We ran ωB97M-V//ωB97X-D3(BJ) on the gas-phase abstraction Ru(CH2CHCH2)2(cod) + OH → Ru(cyclo[CH2CH2CHCHCH2CHCHCH])(CH2CHCH2)2 + H2O (cod: 1,5-cyclooctadiene) (remark: this method missed its lab check on activation energies) and found that its activation enthalpy ΔH‡ at 298 K for the doublet pathway from isolated reactants is -6.1 kJ mol⁻¹.
When the gas-phase reaction Cu(acac) + SiH2Cl2 → CuH(SiHCl2)(acac) (acac: acetylacetonate) is calculated with PW6B95-D3(BJ)//ωB97X-D3(BJ) (remark: the same calculation in ωB97M-V missed its lab check on activation energies; a lower saddle may exist), the ΔH‡ (298 K, triplet path, vs. separated reactants) is 200.3 kJ mol⁻¹.
When the abstraction HfF4(g) + GeH3(g) → HfF3(g) + GeH3F(g) is calculated with PBE0-D3(BJ)//ωB97X-D3(BJ) (remark: the same calculation in ωB97M-V missed its lab check on activation energies; the saddle lies below the separated products; strong spin-orbit coupling is left out), the activation enthalpy ΔH‡ at 298 K for the doublet pathway from isolated reactants is 84.7 kJ mol⁻¹.
We ran ωB97M-V//ωB97X-D3(BJ) on the gas-phase oxidative addition Rh(MeCp) + CH3OH → RhH(CH3O)(MeCp) (remark: this method missed its lab check on activation energies) and found that its ΔH‡ (298 K, triplet path, vs. separated reactants) is 46.6 kJ mol⁻¹.
When the gas-phase proton-transfer reaction SiF4 + CH3C(O)OH → SiF3OC(CH3)(O) + HF is calculated with PBE0-D3(BJ)//ωB97X-D3(BJ) (remark: the same calculation in ωB97M-V missed its lab check on activation energies; the saddle lies below the separated products; part of the path wasn't followed, so the barrier may be higher), the activation enthalpy at 298 K relative to the separated reactants on the singlet surface is 31.3 kJ mol⁻¹.
We ran PW6B95-D3(BJ)//ωB97X-D3(BJ) on the gas-phase ligand exchange MoO2(acac)2 + SiH2Cl2 → MoO2(acac)Cl + SiH2ClOC(CH3)(CHC(CH3)(O)) (acac: acetylacetonate) (remark: not checked against measurements; part of the path wasn't followed, so the barrier may be higher) and found that its activation enthalpy at 298 K relative to the separated reactants on the singlet surface is 74.2 kJ mol⁻¹.
We ran PBE0-D3(BJ)//ωB97X-D3(BJ) on the gas-phase protolysis RuF5 + HBr → RuBrF4 + HF (remark: the same calculation in ωB97M-V missed its lab check on activation energies) and found that its ΔH_act at 298 K (quartet PES, separated reactants as zero) is -63.3 kJ mol⁻¹.
We ran PW6B95-D3(BJ)//ωB97X-D3(BJ) on the gas-phase ligand exchange BCl2CH2CH3 + Zn(C2H5)2 → BCl(CH2CH3)2 + Zn(C2H5)Cl (remark: not checked against measurements) and found that its activation enthalpy at 298 K relative to the separated reactants on the singlet surface is 3.8 kJ mol⁻¹.
When the gas-phase protolysis TaCl3I2 + HI → TaCl2I3 + HCl is calculated with CCSD(T)//ωB97X-D3(BJ) (remark: the same calculation in ωB97M-V missed its lab check on activation energies; its basis overbinds saddles with such heavy atoms, so the barrier is probably too low), the activation enthalpy at 298 K relative to the separated reactants on the singlet surface is 20.7 kJ mol⁻¹.
When the gas-phase reaction Hf(CH3O)3Cp + SiH(OSiH3)3 → Hf(Si(OSiH3)3)(CH3O)3 + CpH (second reactant: a molecular model of a hydride; surface modeled: silica) is calculated with r²SCAN-D4//ωB97X-D3(BJ) (remark: not checked against measurements; another of the model's groups binds in the highest saddle, which may lie too low), the activation enthalpy at 298 K relative to the separated reactants on the singlet surface is 224.2 kJ mol⁻¹.
When the gas-phase ligand exchange SiHCl2CH2CH3 + Zn(C2H5)2 → SiCl2(CH2CH3)2 + ZnH(C2H5) is calculated with ωB97M-V//ωB97X-D3(BJ) (remark: not checked against measurements), the activation enthalpy at 298 K relative to the separated reactants on the singlet surface is 107.9 kJ mol⁻¹.
We ran PBE0-D3(BJ)//ωB97X-D3(BJ) on the gas-phase ligand exchange Pt(CH3)3Cp + GeH4 → PtH(CH3)2Cp + GeH3CH3 (remark: not checked against measurements; part of the path wasn't followed, so the barrier may be higher) and found that its activation enthalpy at 298 K relative to the separated reactants on the singlet surface is 134.0 kJ mol⁻¹.
We ran PW6B95-D3(BJ)//ωB97X-D3(BJ) on the gas-phase oxidative-addition pathway from Mo(CH2CHCHCH2)2 + CH4 to MoH(CH2CHCHCH2)2(CH3) (remark: the same calculation in ωB97M-V missed its lab check on activation energies) and found that its ΔH‡ (298 K, triplet path, vs. separated reactants) is 107.8 kJ mol⁻¹.
We ran PW6B95-D3(BJ)//ωB97X-D3(BJ) on the protolysis reaction IrCl3(g) + HN(CH3)2(g) → Ir(N(CH3)2)Cl2(g) + HCl(g) (remark: the same calculation in ωB97M-V missed its lab check on activation energies; strong spin-orbit coupling is left out) and found that its ΔH‡ (298 K, triplet path, vs. separated reactants) is -22.6 kJ mol⁻¹.
We ran PBE0-D3(BJ)//ωB97X-D3(BJ) on the gas-phase protolysis Rh(CH2CHCHCH2)Cp + HBr → Rh(CH2CHCHCH2)Br + CpH (remark: the same calculation in ωB97M-V missed its lab check on activation energies; the saddle lies below the separated products) and found that its activation enthalpy at 298 K relative to the separated reactants on the singlet surface is 67.5 kJ mol⁻¹.
We ran PW6B95-D3(BJ)//ωB97X-D3(BJ) on the gas-phase silylation SiF4 + Si2Cl6 → SiCl3SiF3 + SiCl3F (remark: not checked against measurements) and found that its activation enthalpy at 298 K relative to the separated reactants on the singlet surface is 282.8 kJ mol⁻¹.
When the gas-phase oxidative addition Rh(EtCp) + CH3OH → RhH(CH3O)(EtCp) is calculated with r²SCAN-D4//ωB97X-D3(BJ) (remark: the same calculation in ωB97M-V missed its lab check on activation energies), the ΔH‡ (298 K, triplet path, vs. separated reactants) is -20.8 kJ mol⁻¹.
When the gas-phase formation of GeH3I and SiH3I from GeH4 and SiH2I2 via ligand exchange is calculated with PBE0-D3(BJ)//ωB97X-D3(BJ) (remark: not checked against measurements), the activation enthalpy at 298 K relative to the separated reactants on the singlet surface is 158.9 kJ mol⁻¹.
When the gas-phase protolysis SiH(N(CH3)2)3 + PH3 → CH3N(CH3)SiH(PH2)N(CH3)CH3 + HN(CH3)2 is calculated with ωB97M-V//ωB97X-D3(BJ) (remark: this method missed its lab check on activation energies), the activation enthalpy at 298 K relative to the separated reactants on the singlet surface is 138.2 kJ mol⁻¹.
When the gas-phase oxygen transfer Rh(hfac)(CO)2 + N2O → RhO(hfac)(CO)2 + N2 (hfac: hexafluoroacetylacetonate) is calculated with PBE0-D3(BJ)//ωB97X-D3(BJ) (remark: the same calculation in ωB97M-V missed its lab check on activation energies; a far lower saddle may exist), the ΔH‡ (298 K, triplet path, vs. separated reactants) is 230.7 kJ mol⁻¹.
When the gas-phase abstraction Co(Me-amd)2 + H → Co(CH3NC(CH2)NCH3)(Me-amd) + H2 (Me-amd: N,N'-dimethylacetamidinate) is calculated with PW6B95-D3(BJ)//ωB97X-D3(BJ) (remark: the same calculation in ωB97M-V missed its lab check on activation energies), the activation enthalpy at 298 K (from separated reactants, quintet path) is 24.2 kJ/mol.
We ran ωB97M-V//ωB97X-D3(BJ) on the gas-phase protolysis MoF5 + HCOOH → Mo(HCOO)F4 + HF (remark: this method missed its lab check on activation energies; a lower saddle may exist) and found that its activation enthalpy ΔH‡ at 298 K for the doublet pathway from isolated reactants is -12.4 kJ mol⁻¹.
When the gas-phase abstraction Ir(ethylcyclopentadienyl)(CO)2 + CH3 → Ir(cyclo[C(CHCH3)CHCHCHCH])(CO)2 + CH4 is calculated with ωB97M-V//ωB97X-D3(BJ) (remark: this method missed its lab check on activation energies), the activation enthalpy ΔH‡ at 298 K for the doublet pathway from isolated reactants is 36.5 kJ mol⁻¹.
We ran PW6B95-D3(BJ)//ωB97X-D3(BJ) on the gas-phase protolysis MoHCp2F + HF → MoCp2F2 + H2 (remark: the same calculation in ωB97M-V missed its lab check on activation energies) and found that its activation enthalpy at 298 K relative to the separated reactants on the singlet surface is 163.6 kJ mol⁻¹.
We ran PBE0-D3(BJ)//ωB97X-D3(BJ) on the gas-phase addition Mo((CH3)3CN)2Cl2 + Si2H6 → Mo(SiH3NC(CH3)3)((CH3)3CN)(SiH3)Cl2 (remark: not checked against measurements) and found that its activation enthalpy at 298 K relative to the separated reactants on the singlet surface is 92.0 kJ mol⁻¹.
When the gas-phase proton-transfer reaction BCl2F + HF → BClF2 + HCl is calculated with r²SCAN-D4//ωB97X-D3(BJ) (remark: the same calculation in ωB97M-V missed its lab check on activation energies), the activation enthalpy at 298 K relative to the separated reactants on the singlet surface is 35.0 kJ mol⁻¹.
When the gas-phase abstraction Cu(P(CH3)3)(acac) + NH2 → Cu(CH3C(O)CHC(CH2)O)(P(CH3)3) + NH3 (acac: acetylacetonate) is calculated with ωB97M-V//ωB97X-D3(BJ) (remark: this method missed its lab check on activation energies), the activation enthalpy ΔH‡ at 298 K for the doublet pathway from isolated reactants is 27.2 kJ mol⁻¹.
We ran PBE0-D3(BJ)//ωB97X-D3(BJ) on Co(tmeda)Cl2 + NH2 → Co(CH3N(CH2)CH2CH2N(CH3)CH3)Cl2 + NH3 in the gas phase (tmeda: tetramethylethylenediamine) (remark: the same calculation in ωB97M-V missed its lab check on activation energies) and found that its ΔH‡ (298 K, triplet path, vs. separated reactants) is 51.9 kJ mol⁻¹.
When the reaction Ti(CH3)Cl3(g) + SiH3N(CH3)2(g) → Ti(N(CH3)2)Cl3(g) + SiH3CH3(g) (ligand exchange) is calculated with ωB97M-V//ωB97X-D3(BJ) (remark: not checked against measurements), the activation enthalpy at 298 K relative to the separated reactants on the singlet surface is 65.4 kJ mol⁻¹.
We ran PW6B95-D3(BJ)//ωB97X-D3(BJ) on the gas-phase abstraction Rh(Me-amd)(CO)2 + NH2 → Rh(CH3NC(CH3)NCH2)(CO)2 + NH3 (Me-amd: N,N'-dimethylacetamidinate) (remark: the same calculation in ωB97M-V missed its lab check on activation energies) and found that its activation enthalpy ΔH‡ at 298 K for the doublet pathway from isolated reactants is -22.5 kJ mol⁻¹.
We ran r²SCAN-D4//ωB97X-D3(BJ) on the gas-phase ligand exchange TiH(CH3)Cp2 + SiH4 → TiH2Cp2 + SiH3CH3 (remark: not checked against measurements) and found that its activation enthalpy at 298 K relative to the separated reactants on the singlet surface is 50.6 kJ mol⁻¹.
When the B(CH3)2(N(CH3)2) + SiH3CH3 product channel of the gas-phase B(CH3)3 + SiH3N(CH3)2 reaction is calculated with CCSD(T)//ωB97X-D3(BJ) (remark: not checked against measurements), the activation enthalpy at 298 K relative to the separated reactants on the singlet surface is 82.0 kJ mol⁻¹.